DFT results

HSE06 gives a (010)-oriented monoclinic Ni₃Sn₂Sb₂ surface (Cm, no. 8) (10.1 Å film) (remark: doubtful: it includes the strain energy of another functional's geometry) a surface energy per unit area of 1.0 J/m².

MACE-MPA-0 (machine-learned potential) predicts that the (100) surface of ScIn3GaN5 (Imm2) (5.2 Å film) (remark: doubtful: the cells may differ in a second way, such as a distortion that only some of them made, so their differences needn't come from the stated change) has a surface energy per unit area of 1.3 J/m².